According to HSE06 on r2SCAN geometries, a Zn atom (bonded to 4 O; 2.71 Å from the defect) at interstitial H (charge -1; as a hydroxyl; nearest metals In at 2.6 Å, Zn at 2.7 Å, In at 2.7 Å, Ga at 3.0 Å and Ga at 3.1 Å) in low-density a-InGaZnO₄ (ρ = 4.75 g/cm³) (remark: such values missed their lab check; a learned potential made the glass; metals trap two of the electrons, and in HSE06 such forms are almost never as stable as charge +1) has a ⁶⁷Zn quadrupolar coupling constant C_Q of 44.1 MHz.